First-principles data

LiIrIn2 (Fm-3m, cubic), averaged over orientations, single crystal with fully diffuse surfaces by r²SCAN+SOC + a Boltzmann size-effect model (remark: not checked against measurements; its bulk resistivity comes from a calculation that missed its lab check) => thin-film resistivity at 295 K (5 nm thick) 20.2 μΩ cm, thin-film resistivity at 295 K (10 nm thick) 15.5 μΩ cm, thin-film resistivity at 295 K (20 nm thick) 12.9 μΩ cm, thin-film resistivity at 295 K (50 nm thick) 11.4 μΩ cm
gas-phase reaction [Zn(SiH3)2]2 → 2 Zn(SiH3)2 by a collision-limit estimate on PBE0-D3(BJ) (remark: not checked against measurements; at the collision or kT/h limit) => log10 of an upper bound on the high-pressure rate constant in s⁻¹ (400 °C) 13.1